Calculated properties

Mg2CdO3 [P-3m1] by DFT (r2SCAN) => formation energy per atom -2.35 eV/atom